Simulation summary

We ran ωB97M-V//ωB97X-D3(BJ) on the gas-phase dissociation MoF2(OH)⁻ → MoF2⁻ + OH (remark: not checked against measurements; a ground state's spin is unsure) and found that its dissociation energy at 0 K is 4.11 eV.
We ran ωB97M-V//ωB97X-D3(BJ) on the gas-phase dissociation HfCl2(OH)⁻ → HfCl2⁻ + OH (remark: not checked against measurements) and found that its dissociation energy at 0 K is 5.34 eV.
We ran ωB97M-V//ωB97X-D3(BJ) on the gas-phase dissociation B(CH2SiMe3)Cl2⁺ → BCl2 + CH2SiMe3⁺ (rearranged) (remark: not checked against measurements) and found that its dissociation energy at 0 K is 1.59 eV.
When the gas-phase dissociation Hacnac⁻ → acnac⁻ + H (parent molecule: 4-methylamino-3-penten-2-one, acnac: the neutral radical of the 4-methylamino-3-penten-2-onato ligand) is calculated with ωB97M-V//ωB97X-D3(BJ) (remark: not checked against measurements; more diffuse functions might bind the anion more; the ion is at best metastable; a dipole-bound anion wouldn't show in this basis), the dissociation energy at 0 K is 1.36 eV.
We ran ωB97M-V//ωB97X-D3(BJ) on the gas-phase dissociation TiMeF3⁺ → TiF3 + CH3⁺ (remark: not checked against measurements) and found that its dissociation energy at 0 K is 1.80 eV.
When the gas-phase dissociation GaMe2(GeH3)⁺ → GaMe2⁺ + GeH3 is calculated with ωB97M-V//ωB97X-D3(BJ) (remark: not checked against measurements), the dissociation energy at 0 K is 0.61 eV.
We ran ωB97M-V//ωB97X-D3(BJ) on the gas-phase dissociation BiPh2⁺ → BiPh + Ph⁺ (remark: not checked against measurements) and found that its dissociation energy at 0 K is 3.61 eV.
When the gas-phase fragmentation reaction [CF<sub>3</sub>CHFCHF<sub>2</sub>]⁺ → [CF<sub>3</sub>]⁺ + CHF<sub>2</sub>CHF (parent molecule: 1,1,1,2,3,3-hexafluoropropane) is calculated with ωB97M-V//ωB97X-D3(BJ) (remark: not checked against measurements), the dissociation energy at 0 K is 1.24 eV.
We ran ωB97M-V//ωB97X-D3(BJ) on the gas-phase dissociation InCl3(NHMe2)⁻ → InCl2(NHMe2)⁻ + Cl (remark: not checked against measurements) and found that its dissociation energy at 0 K is 2.80 eV.
We ran ωB97M-V//ωB97X-D3(BJ) on gas-phase elimination of an atomic chlorine anion from SiCl<sub>3</sub>(OSiH<sub>3</sub>)⁻ to leave SiCl<sub>2</sub>(OSiH<sub>3</sub>) (remark: not checked against measurements) and found that its dissociation energy at 0 K is 1.76 eV.
We ran ωB97M-V//ωB97X-D3(BJ) on the gas-phase dissociation InCl3⁻ → InCl2 + Cl⁻ (remark: not checked against measurements) and found that its dissociation energy at 0 K is 2.53 eV.
When gas-phase elimination of an atomic chlorine anion from SO<sub>2</sub>Cl⁻ to leave SO<sub>2</sub> is calculated with ωB97M-V//ωB97X-D3(BJ) (remark: not checked against measurements), the dissociation energy at 0 K is 1.01 eV.
When the gas-phase dissociation InH(OMe)2⁻ → In(OMe)2 + H⁻ is calculated with ωB97M-V//ωB97X-D3(BJ) (remark: not checked against measurements), the dissociation energy at 0 K is 3.16 eV.
When the gas-phase dissociation Hf(NMe2)(OH)⁻ → Hf(OH)⁻ + NMe2 is calculated with ωB97M-V//ωB97X-D3(BJ) (remark: not checked against measurements; an electronic state is unsure), the dissociation energy at 0 K is 4.05 eV.
We ran ωB97M-V//ωB97X-D3(BJ) on the gas-phase dissociation ScH(vinyl)2⁺ (rearranged) → Sc(vinyl)2 + H⁺ (remark: not checked against measurements) and found that its dissociation energy at 0 K is 10.79 eV.
We ran ωB97M-V//ωB97X-D3(BJ) on gas-phase cleavage of the parent ion AlCl₃(NH₃)⁺ into the fragment ion AlCl₂(NH₃)⁺ and atomic Cl (remark: not checked against measurements) and found that its dissociation energy at 0 K is 1.15 eV.